First-principles data

LDA predicts that perovskite-structured SrTiO3 ((001) film at -1% biaxial strain, space group I4cm, pseudocubic axes a ≤ b) (remark: the same calculation in PBEsol on the r2SCAN+rVV10 structure missed its lab check) has an ε_∞ along a of 6.33, an ion-clamped dielectric constant along b of 6.34 and a clamped-ion dielectric constant in the c direction of 6.29.

PBEsol + Boltzmann transport with a constant mean free path predicts that sodium palladium hydride (Na2PdH2) [I4/mmm] (r2SCAN structure) (remark: not checked against measurements) has a transverse Lorentz-force magnetoresistance Δρ/ρ (mean over three axes, B × MFP = 100 T nm) of 1.3 %, a transverse Lorentz-force magnetoresistance Δρ/ρ (mean over three axes, B × MFP = 1000 T nm) of 63 %, a longitudinal orbital MR (three-axis average, field × mean free path = 100 T nm) of 1.2 % and a longitudinal orbital MR (three-axis average, field × mean free path = 1000 T nm) of 31 %.

r2SCAN predicts that interstitial molecular O2 in amorphous gallium zinc oxide (Ga:Zn = 1:1) (charge -2, as a peroxide ion, with O bonded to Ga at 1.99 Å, Zn at 2.21 Å, and O bonded to Ga at 1.85 Å, Zn at 2.00 Å, Zn at 2.44 Å) (remark: a learned potential made the glass) has a length of the O-O bond of 1.481 angstrom, a wavenumber of the highest harmonic normal mode of the defect in a frozen host of 904 cm-1 and a mean QTAIM charge of those O atoms of -0.72 e.

transition-state theory on RPBE//r2SCAN+rVV10 gives the etch step (*NH)2(*O)Si(OH) + HF(g) → (*NH)2(*O)SiF + H2O(g) (HF replacing OH) on amorphous Si2N2O with NH2, OH and NH surface densities of 1.7, 3.4 and 3.4 nm⁻², respectively (at the Si that starts bonded to O at 1.62, O at 1.66, N at 1.70 and N at 1.73 Å, whose 1.62 Å bond breaks, 1.18 nm² cell) (remark: r2SCAN+rVV10 missed its lab check on barriers; its edge-sharing tetrahedra may be unusually reactive; one patch of a glass that a learned potential made; one site of one small amorphous model; the surface is metastable, as it has a lower form) a log10 reaction rate (s⁻¹ per free site, from gas, 1 Torr, 25 °C) of -16.6, a log10 reaction rate (s⁻¹ per free site, from gas, 1 Torr, 250 °C) of -8.5, a log10 reaction rate (s⁻¹ per free site, from gas, 1 Torr, 600 °C) of -4.1, a decadic logarithm of the barrier-crossing rate constant in s⁻¹ from the adsorbed state at 25 °C of -10.5 and a decadic logarithm of the barrier-crossing rate constant in s⁻¹ from the adsorbed state at 250 °C of -0.7.